1. trigonal ordered In₀.₅Ga₀.₅Sb (space group P3m1): r²SCAN atomic volume 32.0 Å3/atom
2. triclinic C₁₆H₄F₆P₂Se₂ (space group P1̄), at 3 GPa: HSE12 calculated minimum direct band gap 2.156 eV, hole effective mass (harmonic mean over directions) 1.534 m_e
3. tetragonal Li₂CN₂ (space group I4/mmm), +0.5% biaxial strain in the (001) plane: PET-OMat-S (machine-learned potential) strain energy 0.127 meV atom⁻¹, mean in-plane stress σ∥ (positive = tensile) 0.339 GPa
4. cubic TiCaF₆ (space group Fm3̄m): HSE06+BSE lowest direct exciton binding energy 3.801 eV, lowest bright exciton energy 4.510 eV, refractive index at λ = 589 nm from the Bethe–Salpeter equation 1.561
5. orthorhombic Ag₃Co₃W₂ (space group Amm2): PBEsol D(E) averaged from about 0.2 eV below to about 0.2 eV above EF 1.016 states/eV per atom
6. trigonal ordered In₀.₂₅Ga₀.₇₅P₀.₇₅Sb₀.₂₅ (space group P3m1): PET-OMAD-S (machine-learned potential) lowest q = 0 optical phonon frequency ν_opt (minus sign if imaginary) 36.54 cm-1
7. monoclinic Sn₄PbO₉ (space group C2): HSE06 calculated minimum direct band gap 4.037 eV
8. rhombohedral Ga₄Ca₂SrO₉ (space group R32): GW (G0W0@PBE) calculated bandgap 4.14 eV
9. orthorhombic Sr₂B₂O₅ (space group Immm): HSE06 calculated bandgap 4.85 eV
10. Ba2IrAu (space group R3m): PBEsol+SOC D(E) averaged from about 0.2 eV below to about 0.2 eV above EF 0.808 states/eV per atom
11. monoclinic ordered Cd₀.₅Zn₀.₅Se₀.₇₅Te₀.₂₅ (space group C2): Stillinger-Weber (force field) lowest q = 0 optical phonon frequency ν_opt (minus sign if imaginary) 97.73 cm-1
12. hexagonal AlMo₄GeC₂ (space group P6̄m2): mBEEF D(E) averaged from about 0.2 eV below to about 0.2 eV above EF 0.526 states/eV per atom